## Au5 Ta1(110) (No. 123), 6.2 Å film
DFT-r2SCAN results
calculated Eg: 0.00 eV

## Al1 Fe1 Hf1 Rh1(110) (No. 216), 6.5 Å film
DFT-HSE06 results
calculated Eg: 0.00 eV

## H3 Nb1 Se6 Ta2 (No. 8)
r2SCAN+D3(BJ) results
calculated Eg: 1.74 eV

## Au2 Pd5 Zn2(010) (No. 12), 4.0 Å film
DFT-HSE06 results
calculated Eg: 0.00 eV

## Mg2 N3 Ta1 (No. 36)
rev-vdW-DF2 results
calculated Eg: 3.10 eV

## Ga4TeSeS2 (Cm)
PBE0 results
calculated Eg: 2.44 eV

## Sc2 Se1 Te1(11-20) (No. 187), 9.7 Å film
HISS results
calculated Eg: 0.00 eV

## Ni2 Rh1 Sc3 (No. 123)
BEEF-vdW results
calculated Eg: 0.00 eV

## PdNiIn2Bi (P3m1), (11-20) surface, 6.7 Å film
HSE03 results
calculated Eg: 0.00 eV

## P2 Ru2 Sc1(100) (No. 139), 4.0 Å film
HISS results
calculated Eg: 0.00 eV

## AgAl6 (R-3m)
DFT (LDA) results
calculated Eg: 0.00 eV

## Cu2 Ge1 Mg1 Se4(100) (No. 121), 5.7 Å film
DFT-HSE06 results
calculated Eg: 2.89 eV

## Co1 Ge2 Ir1 (No. 225)
PBEsol+DMFT results
calculated Eg: 0.00 eV

## Mn1 Ta1 Te2 (No. 14), free-standing 2D crystal, 1 layer
HSE06+D3(BJ) results
calculated Eg: 0.00 eV

## N3 V4 (No. 139)
DFT-PBEsol results
calculated Eg: 0.00 eV

## Ca1 Cu1 Ge2 Pt1 (No. 119)
DFT-HSE06 results
calculated Eg: 0.00 eV